First-principles data

[r²SCAN] Ta4W4TiRu (space group P-1): density of electronic states g(E) within roughly 0.4 eV on either side of the Fermi level = 0.641 states/eV per atom, Voigt–Reuss–Hill shear modulus = 92.26 GPa, polycrystalline Young's modulus (Hill) = 246.1 GPa, frequency of the highest optical mode at Γ in the computed cell = 277.4 cm-1, energy of mixing ΔE_mix (reference states: Ta2W2Ru and Ta2W2Ti, both in space group C2/m) = -84.33 meV per atom, ν_H = 0.334